When Fe diffusing by the vacancy mechanism in HfC (space group Fm-3m, cubic) (on C's site, paired with a vacancy of C) is calculated with optB86b-vdW on r2SCAN geometries (remark: not checked against measurements), the E_b(solute–vacancy), with E_b > 0 for attraction is 0.26 eV.

We ran r2SCAN-D4/SMD//B3LYP-D4 on the Br2-induced oxidation in water of the Ga–P linkage in a Ga(OH)2(H2O)–PH2 cluster representing GaP (3 further explicit waters, etchant at 1 mol/L, multistep oxidation) (remark: this method missed its lab check; no saddle was found, so a constrained structure stands in for it; includes the metal's uptake of water; the metal may hold too few waters) and found that its Gibbs free energy change ΔG on going from the separated reactants to the second TS (Ga–P scission) at 25 °C is -163.8 kJ mol⁻¹.

We ran LAK on r2SCAN geometries on an O atom (bonded to 1 Ga and 2 Zn; 2.80 Å from the defect) at interstitial H (charge -1; as H on metal; nearest metals Zn at 1.6 Å, Zn at 2.0 Å, Zn at 2.7 Å, Zn at 2.9 Å and Zn at 3.0 Å) in amorphous Ga-Zn oxide (Ga:Zn = 1:2) (remark: such values missed their lab check; a learned potential made the glass; usually not the lowest form at this charge; includes a lasting rearrangement of the glass) and found that its C_Q (e²qQ/h) of ¹⁷O is 5.17 MHz.

We ran LC-ωPBE-D3(BJ)/SMD//B3LYP-D4 on aqueous-phase rupture of the Ga–N linkage in Ga(OH)2(H2O)-NHGa(OH)2(H2O), a cluster mimicking GaN, by HF2⁻ in the presence of NH4⁺ (3 further explicit waters, etchant at 1 mol/L, its parts already together, an alternative to the lowest path found, a path on which the metal first binds the new group) (remark: this method missed its lab check; the metal has fewer neighbors than in many solids, so may react far more easily than its film; the metal may hold too few waters; ωB97M-V's barriers on metals are below measured ones; forms with a further bridge, which can be much lower, were left out) and found that its ΔG‡(25 °C, largest rise from reactants or any earlier minimum) is 73.7 kJ mol⁻¹.

We ran PBEsol on r2SCAN geometries on Co diffusing by the vacancy mechanism in ZrC (space group Fm-3m, cubic) (on Zr's site, paired with a vacancy of Zr, rich limits set by the pure elements or spontaneous vacancies, ignoring other compounds) (remark: the same calculation in r2SCAN missed its lab check; a lower path may be missing; diffusion in real samples may be far faster) and found that its Q with thermal equilibrium vacancies (Zr-rich limit) is 9.20 eV and its Q with thermal equilibrium vacancies (C-rich limit) is 8.23 eV.

We ran DD-PBE0 on interstitial O in amorphous In-Ga-Zn-O with an In:Ga:Zn atomic ratio of 2:1:3 (at a site where it rests at charge 0 as a peroxide ion, with O bonded to Zn at 1.98 Å, Zn at 2.06 Å, Zn at 2.07 Å, and O bonded to Zn at 1.92 Å, In at 2.20 Å, Fermi level at the conduction band minimum, against ½O2) (remark: a learned potential made the glass; not checked against measurements, and a related check on crystals missed; a single hole may be bound too weakly; one site in one model) and found that its defect formation energy, q = -1 is -0.12 eV.

We ran DFT (PBEsol) on polar orthorhombic (Pca21) ZrO2 with Ga on 12.5% of the cation sites and compensating vacancies on 3.12% of the O sites ((111) film at 0% biaxial strain, one quasi-random Zr28Ga4O62 cell, single domain, axis 1 the long one and 3 along the polarization as counted from fluorite) (remark: not checked against measurements; the polar phase is strongly distorted) and found that its piezoelectric stress coefficient e33 is -0.96 C/m2, its piezoelectric stress coefficient e31 is 0.19 C/m2, its piezoelectric stress coefficient e32 is -2.09 C/m2, its piezoelectric stress coefficient e15 is -0.07 C/m2 and its piezoelectric stress coefficient e24 is 1.06 C/m2.

We ran rev-vdW-DF2 on r2SCAN+rVV10 geometries on the reaction P=O + HCl → P(Cl)-OH of one molecule with one P=O bond in glassy phosphosilicate network of composition Si32P4O74 with 0.125 P atoms per Si (mean over 3 typical bonds) (remark: the same calculation in r2SCAN+rVV10 missed its lab check on reaction energies; the glass is a bond-switching model; many such bonds gave no path) and found that its ΔE_rxn (vs. free molecule + empty glass, negative = favourable) is 0.83 eV.

When an O vacancy near the interfaces of ZrO2 over SiO2 on Si(001) (4.7 Å into the amorphous ZrO2 from interface 3, the second interface of SiO2 with ZrO2, at a site bonded to 3 Zr) is calculated with HSE06 hybrid DFT (remark: one site in one model; this method missed its lab check), the Fermi contact coupling of 91Zr at the atom carrying the most spin, charge state -1 is 31.8 MHz.

When Ir at the Zn position in wurtzite ZnO (space group P63mc, hexagonal) (charge +1, spin 1, about Cs symmetry, nucleus: Zn with 4 O at 1.96 to 1.99 Å, 3.19 Å from the atom with the most spin, mean of 2 alike) is calculated with r2SCAN on HSE06 geometries, the ⁶⁷Zn quadrupolar coupling constant C_Q is 8.21 MHz and the spin-up minus spin-down electron count in the atom's Voronoi cell is 0.011 electrons.

When the aqueous cleavage of the Mo-O bond of MoO2(OH)-OMoO2OH (a cluster model of MoO3) by OH⁻ (1 further explicit water, etchant at 1 mol/L, hydrolysis) is calculated with ωB97M-V/C-PCM//B3LYP-D4 (remark: this method missed its lab check; the metal has fewer neighbors than in many solids, so may react far more easily than its film; the metal may hold too few waters; with so few waters the barrier may be far off; ωB97M-V's barriers on metals are below measured ones; forms with a further bridge, which can be much lower, were left out), the ΔG‡(25 °C, largest rise from reactants or any earlier minimum) is 0.0 kJ mol⁻¹ and the common logarithm of the transition-state theory (TST) rate per bond per second in 1 molar etchant at 25 °C is 12.8.

We ran PBEsol (partly with r2SCAN force constants) + T-matrix and Boltzmann transport on the Cr interstitial in zinc blende GaAs (charge +1, 5 unpaired electrons, no free-carrier scattering, 1e20 defects/cm³) (remark: the same calculation in r2SCAN missed its lab check on dopants that give free carriers; the defect's scattering is probably a little low; leaves out scattering by the defect's spin or reorientation) and found that its ⟨τ_ph-def⁻¹⟩ at 0.5 THz (IFC perturbation only) is 0.026 ns⁻¹, its ⟨τ_ph-def⁻¹⟩ at 1 THz (IFC perturbation only) is 0.57 ns⁻¹, its ⟨τ_ph-def⁻¹⟩ at 1.5 THz (IFC perturbation only) is 9.9 ns⁻¹, its ⟨τ_ph-def⁻¹⟩ at 2 THz (IFC perturbation only) is 49 ns⁻¹, its ⟨τ_ph-def⁻¹⟩ at 3 THz (IFC perturbation only) is 42 ns⁻¹ and its ⟨τ_ph-def⁻¹⟩ at 4 THz (IFC perturbation only) is 39 ns⁻¹.

When Ni substituting for Al at the Σ7 (321)[-111] symmetric tilt grain boundary in CsCl-type RuAl (1.0 solute atoms per nm²) is calculated with r2SCAN meta-GGA, the shortest Ni–Ru interatomic distance is 2.49 angstrom, the shortest Ni–Al interatomic distance is 2.58 angstrom, the net atomic charge of the Ni solute from Bader analysis is -0.13 e and the change in grain boundary normal expansion with respect to the clean boundary is -0.05 angstrom.

We ran r2SCAN ΔSCF on r2SCAN+rVV10 geometries on a surface Al atom (bonded to 3 N, and to Br of the adsorbate; 1.8 Å below the adsorbate-free surface's top heavy atom) beside intact adsorbed HBr on (0001)-oriented AlN with three-quarters of a monolayer of fluorine atoms, referenced to the topmost aluminum layer (coverage 1.00 per nm²) (remark: its lab check passed, but had no case like this; the slab has an unscreened polarization field; the slab's own field lowers the top's lines by roughly 0.55 eV against the substrate's; its calibration, in a metal, may not carry over; at best metastable, as a reacted form is lower; a bond of the surface opens) and found that its Al 2p3/2 BE (vs. E_vac of the adsorbate-free surface, one-point calibration to experiment) is 80.33 eV.

When a C atom (in C8H21N2Si; bonded to 3 H and C, and to W of the surface) of reacted SiH2(NEt2)2 (split into C8H21N2Si (on W) and H (on W)) on bare W(110) (coverage 0.67 per nm²) is calculated with PBEsol ΔSCF on r2SCAN+rVV10 geometries (remark: not checked against measurements; other products may be lower), the core-level C 1s binding-energy shift (relative to C bonded to 3 H and C in gaseous SiH2(NEt2)2, after adding the adsorbate-free surface's work function) is -0.20 eV.

When the reaction Sc(N(CH3)2)3* → Sc(CH3NCH2)(N(CH3)2)2* + H* on Al/Sc-terminated Al3Sc(111) precovered with 3.4 CH3CH(CH2)CH3 per nm² (2.03 nm² cell) is calculated with harmonic transition-state theory on rev-vdW-DF2 (remark: this method missed its lab check on clean surfaces' barriers; may be too fast, as any rise to the separated fragments isn't counted), the log10 of the forward rate constant in s⁻¹ at 200 °C is -5.3, the log10 of the forward rate constant in s⁻¹ at 300 °C is -2.7, the log10 of the forward rate constant in s⁻¹ at 400 °C is -0.9 and the log10(reaction probability per collision from the gas) at 300 °C, site blocking by the layer ignored is -13.7.